DFT results

When HfMoN₂ (P6̄m2) is calculated with GGA-PBE, the bulk modulus B_0 is 287 GPa.
When TeSe₅ (C2) is calculated with GGA-PBE, the bulk modulus B_0 is 12 GPa.
When Al4P2AsSb (Pm) is calculated with PET-OMat-S+D3(BJ) (machine-learned potential), the bulk modulus B_0 is 72 GPa.
When PdPtCd₄MgZn (Fmm2) is calculated with PET-OMAD-S (machine-learned potential), the bulk modulus B_0 is 99 GPa.
We ran PET-MAD-S 1.6+D3(BJ) (machine-learned potential) on Bi₂Sb₂STe₂Se₃ (Cm) and found that its bulk modulus B_0 is 32 GPa.
When CoCu₄ (C2/m) is calculated with EAM (force field), the bulk modulus B_0 is 132 GPa.
We ran MACE-MPA-0 (machine-learned potential) on ZnCdSc₄O₈ (R3m) and found that its bulk modulus B_0 is 115 GPa.
We ran GGA-PBEsol on Al3In (Pm-3m) and found that its bulk modulus B_0 is 67 GPa.